Computed values

1. orthorhombic Fe3Ni (space group Immm, #71), at 2 GPa: PBEsol cell volume per atom 11.0 Å³/atom
2. tetragonal AgCu3Zn4 (space group P4/mmm, #123), +1.5% uniaxial strain along [001]: PET-OMat-S (machine-learned potential) cell volume per atom 13.8 Å³/atom
3. tetragonal CaO6PbSn2 (space group P4/mmm, #123): SCAN+rVV10 cell volume per atom 13.2 Å³/atom
4. orthorhombic Fe5NiPdPt (space group Amm2, #38): PBEsol cell volume per atom 12.2 Å³/atom